{"formula": "a-InGaZnO4 (low density, 5.24 g/cc)", "case": "H atom (of a hydroxyl; nearest O at 0.974 and 1.95 Å; its O has In at 2.12 Å (which has 6 O), In at 2.22 Å (5 O)) at interstitial H (charge -1; as a hydroxyl; nearest metals In at 2.4 Å, In at 2.5 Å, Zn at 2.6 Å, Zn at 2.8 Å and Ga at 3.1 Å)", "xc": "DFT (r2SCAN)", "remark": "such values missed their lab check, which had only other elements; a learned potential made the glass; metals trap two of the electrons, and in HSE06 such forms are almost never as stable as charge +1; includes a lasting rearrangement of the glass", "²H quadrupolar coupling constant (C_Q) [MHz]": 0.269, "EFG asymmetry parameter η": 0.08}
{"formula": "amorphous multicomponent oxide with In, Ga and Zn cations in a mole ratio of 1:1:2", "case": "H atom (of a hydroxyl; nearest O at 0.981 and 1.90 Å; its O has Ga at 1.95 Å (which has 4 O), Zn at 2.01 Å (4 O), In at 2.35 Å (5 O)) at interstitial H (charge +1; as a hydroxyl; nearest metals Ga at 2.5 Å, Zn at 2.6 Å, Zn at 2.6 Å, Ga at 2.7 Å and In at 2.7 Å)", "xc": "DFT (r2SCAN)", "remark": "such values missed their lab check, which had only other elements; a learned potential made the glass", "²H quadrupolar coupling constant (C_Q) [MHz]": 0.243, "EFG asymmetry parameter η": 0.04}